First-principles data

Calculations on CCC/Ru(0001) with rev-vdW-DF2 yield a shortest bond from adsorbate C to surface Ru of 2.06 Å and a C-C bond length within the adsorbate of 1.38 Å.